Calculations on ordered Hf0.5Zr0.5GeO4 (space group P2) (strained +1.12% in shear between [010] and [001]) with DFT (r2SCAN) yield a mean nearest-neighbour distance of 1.913 Å, a min. Hf–1NN distance of 2.015 Å and a maximum first-shell bond length around hafnium of 2.171 Å.
With DFT (PBEsol), we obtain for Nb2CaO6 (space group R3) (constrained to the PbNb2O6 lattice) a mean nearest-neighbour distance of 1.962 Å and a mean first-shell distance at the Ca site of 2.645 Å.
With DFT (PBEsol), we obtain for LuYO3 (space group P-3m1) (+1% biaxial strain in (0001), no Poisson relaxation) a mean nearest-neighbour distance of 2.243 Å, a min. Lu–1NN distance of 2.162 Å and a maximum first-shell bond length around lutetium of 2.510 Å.
With DFT (PBE), we obtain for PdPtSi2 (space group Pmc2_1) (strained +1.5% in shear between [010] and [100]) a mean nearest-neighbour distance of 2.446 Å, a min. Si–1NN distance of 2.428 Å and a maximum first-shell bond length around silicon of 2.874 Å.
With DFT (PBEsol), we obtain for Ta2O5 (space group I4/mmm) (remark: doubtful) a mean nearest-neighbour distance of 1.909 Å and a minimum pair distance r_min around Ta sites of 1.887 Å.
With DFT (PBEsol), we obtain for VTaTi2S8 (space group Cmm2) (+1.5% biaxial strain in (100), no Poisson relaxation) a mean nearest-neighbour distance of 2.347 Å, a min. V–1NN distance of 2.294 Å and a maximum first-shell bond length around vanadium of 2.479 Å.
With DFT (PBE), we obtain for TaC (space group Fm-3m) (constrained to the VC lattice) a mean nearest-neighbour distance of 2.079 Å and a mean bond length between the Ta site and its 6 nearest neighbours of 2.079 Å.
Calculations on TiPbO3 (space group P4mm) (+3.6% biaxial strain in (100), no Poisson relaxation) with DFT (LDA) yield a mean nearest-neighbour distance of 1.997 Å, a min. Pb–1NN distance of 2.473 Å and a maximum first-shell bond length around lead of 2.836 Å.
Calculations on TaHfSe4 (space group P2/m) (+1.5% shear strain between [010] and [001]) with PBE+D3(BJ) yield a mean nearest-neighbour distance of 2.611 Å, a min. Se–1NN distance of 2.604 Å and a maximum first-shell bond length around selenium of 2.657 Å.
Calculations on ordered KTa0.5Nb0.5O3 (space group Amm2) with DFT (r2SCAN) (remark: doubtful) yield a mean nearest-neighbour distance of 2.113 Å and a minimum pair distance r_min around Nb sites of 1.889 Å.
With PBE+D3(BJ), we obtain for WMoTe4 (space group P21/m) (+1.6% biaxial strain in the (001) plane, other dimensions held) a mean nearest-neighbour distance of 2.747 Å, a min. Mo–1NN distance of 2.706 Å and a maximum first-shell bond length around molybdenum of 2.919 Å.
Calculations on NiTi3Si4 (space group Pm) (+2% biaxial strain in (001), no Poisson relaxation) with DFT (PBEsol) yield a mean nearest-neighbour distance of 2.464 Å, a min. Ti–1NN distance of 2.536 Å and a maximum first-shell bond length around titanium of 2.888 Å.
Calculations on CoMoB (space group Pnma) (+1% biaxial strain in (010), no Poisson relaxation) with DFT (PBE) yield a mean nearest-neighbour distance of 2.188 Å, a min. B–1NN distance of 2.083 Å and a maximum first-shell bond length around boron of 2.446 Å.
With DFT (PBE), we obtain for a sheet of AlGa5Se6 (+0.75% biaxial strain in its plane) a mean nearest-neighbour distance of 2.482 Å, a thickness d from the bottommost to the topmost atom of 4.822 Å, a min. Ga–1NN distance of 2.481 Å and a maximum first-shell bond length around gallium of 2.530 Å.
With PBE+D3(BJ), we obtain for PdTeSe (space group P3m1) (+3% biaxial strain in (0001), no Poisson relaxation) a mean nearest-neighbour distance of 2.648 Å, a min. Pd–1NN distance of 2.625 Å and a maximum first-shell bond length around palladium of 2.695 Å.
With DFT (LDA), we obtain for a sheet of ordered PbS0.5Se0.5 a mean nearest-neighbour distance of 2.702 Å, a thickness d from the bottommost to the topmost atom of 2.838 Å, a lattice constant a of 4.196 Å, a cell length b of 8.387 Å and a mean bond length between the Pb site and its 3 nearest neighbours of 2.849 Å.
With DFT (PBE), we obtain for CrNbCN (space group P3m1) (constrained to the NbWCN lattice) (remark: doubtful) a mean nearest-neighbour distance of 2.172 Å and a mean bond length between the Cr site and its 6 nearest neighbours of 2.143 Å.
With DFT (PBE), we obtain for Sn2Si3Ge5 (space group Imm2) (+2% biaxial strain in the (001) plane, other dimensions held) a mean nearest-neighbour distance of 2.496 Å, a min. Ge–1NN distance of 2.446 Å and a maximum first-shell bond length around germanium of 2.713 Å.
With DFT (PBE), we obtain for ordered Sn0.25Si0.75O2 (space group Pmm2) (uniaxially strained by +2% along [001], zero transverse strain) a mean nearest-neighbour distance of 1.830 Å, a min. Si–1NN distance of 1.729 Å and a maximum first-shell bond length around silicon of 1.945 Å.
Calculations on Cu2ZnSnS4 (space group I-4) (+1.5% shear strain between [001] and [110]) with DFT (PBEsol) yield a mean nearest-neighbour distance of 2.305 Å, a min. Cu–1NN distance of 2.279 Å and a maximum first-shell bond length around copper of 2.283 Å.
Calculations on ordered W0.5Mo0.5O3 (space group Pmm2) (+1.5% biaxial strain in (010), no Poisson relaxation) with DFT (PBE) yield a mean nearest-neighbour distance of 1.830 Å, a min. Mo–1NN distance of 1.714 Å and a maximum first-shell bond length around molybdenum of 1.939 Å.
Calculations on zinc-blende CdSe (space group F-43m) (+1.5% biaxial strain in (111), no Poisson relaxation) with DFT (PBEsol) yield a mean nearest-neighbour distance of 2.658 Å, a min. Cd–1NN distance of 2.658 Å and a maximum first-shell bond length around cadmium of 2.665 Å.
Calculations on ordered Hf0.75Ti0.25O2 (space group Immm) (+2.25% biaxial strain in (001), no Poisson relaxation) with DFT (PBEsol) yield a mean nearest-neighbour distance of 2.045 Å, a min. Ti–1NN distance of 1.987 Å and a maximum first-shell bond length around titanium of 2.077 Å.
With PBE+D3(BJ), we obtain for orthorhombic WTe2 (strained +0.75% in shear between [010] and [100]) a mean nearest-neighbour distance of 2.744 Å, a min. Te–1NN distance of 2.712 Å and a maximum first-shell bond length around tellurium of 2.814 Å.
With DFT (PBEsol), we obtain for a sheet of TaCrSe4 a mean nearest-neighbour distance of 2.495 Å, a thickness d from the bottommost to the topmost atom of 3.220 Å, a lattice constant a of 3.443 Å, a cell length b of 5.849 Å and a mean bond length between the Se site and its 3 nearest neighbours of 2.526 Å.
With DFT (PBE), we obtain for CaC2-type BaO2 (strained +5.4% in shear between [001] and [100]) a mean nearest-neighbour distance of 1.904 Å, a min. O–1NN distance of 1.499 Å and a maximum first-shell bond length around oxygen of 1.499 Å.
Calculations on NaYSeTe (space group R3m) (on the lattice of NaBiSeTe) with DFT (PBE) yield a mean nearest-neighbour distance of 3.043 Å and a mean bond length between the Y site and its 6 nearest neighbours of 3.023 Å.
With DFT (r2SCAN), we obtain for ReMoS2Te2 (space group Imm2) (+2.4% biaxial strain in (001), no Poisson relaxation) a mean nearest-neighbour distance of 2.507 Å, a min. Re–1NN distance of 2.345 Å and a maximum first-shell bond length around rhenium of 2.354 Å.
Calculations on Fe2Ge3 (space group P-4c2) (constrained to the Ru2Ge3 lattice) with DFT (r2SCAN) yield a mean nearest-neighbour distance of 2.424 Å and a mean first-shell distance at the Fe site of 2.521 Å.
With PBE+D3(BJ), we obtain for GeSSe (space group P3m1) (constrained to the SnSSe lattice) a mean nearest-neighbour distance of 2.566 Å and a mean bond length between the Ge site and its 6 nearest neighbours of 2.577 Å.
Calculations on EuMg (space group Pm-3m) (uniaxially strained by -3% along [001], zero transverse strain) with DFT (PBE) yield a mean nearest-neighbour distance of 3.430 Å, a min. Mg–1NN distance of 3.430 Å and a maximum first-shell bond length around magnesium of 3.430 Å.
Calculations on MoSeS (space group P-6m2) (+1.5% biaxial strain in (0001), no Poisson relaxation) with PBE+D3(BJ) yield a mean nearest-neighbour distance of 2.465 Å, a min. Se–1NN distance of 2.525 Å and a maximum first-shell bond length around selenium of 2.533 Å.